Calculated properties

LDA on r2SCAN+rVV10 geometries run on vacuum-separated HfO₂ (112) slab containing 8 cation planes and constructed from the tetragonal structure (space group P42/nmc), indexed with a = 3.6 Å, b = 3.6 Å, c = 5.2 Å, coverage of 4 H₂O per 36 Å² on each surface (remark: not checked against measurements; it may have no barrier to the lower form; some molecules are loosely bound and turn easily; sensitive to the arrangement of H; only metastable) finished: magnitude of the difference between its faces' vacuum levels = 0.00 eV
HSE06 on r2SCAN+rVV10 geometries run on free-standing (010) slab of monoclinic (P21/c) ZrO₂ with 6 cation layers, double-sided NH₃ adsorption, 2 per side per 27 Å² cell (remark: not checked against measurements; sensitive to the arrangement of H) finished: magnitude of the difference between its faces' vacuum levels = 0.01 eV, change in ionisation energy from the bare film (from the bulk band edge, mean of both faces) = -3.35 eV
LDA on r2SCAN+rVV10 geometries run on a free-standing (100) film of 6 cation layers cut from monoclinic (P21/c) Hf0.5Zr0.5O2, Hf and Zr in alternate planes, with 4 H2O taken up on each face per 27 Å² cell (remark: not checked against measurements; some molecules are loosely bound and turn easily; sensitive to the arrangement of H) finished: magnitude of the difference between its faces' vacuum levels = 0.09 eV